r2SCAN+rVV10 on rescaled rev-vdW-DF2 geometries gives substitutional P at the Ti site 3.1 Å below the Si/Ti-terminated TiSi(210) surface (axes b < c < a, P relaxes off the site) (remark: the same calculation in rev-vdW-DF2 missed its lab check on pure metals; metastable, as a structure with a displaced host atom lies lower) an E_subst for P replacing Ti, with μ(P) = E(PH3, gas) − (3/2)E(H2, gas) and μ(Ti) = E(solid Ti) per atom of 3.04 eV and a segregation energy relative to the equivalent site 5.1 Å below the surface (negative if this site is favored) of -0.68 eV.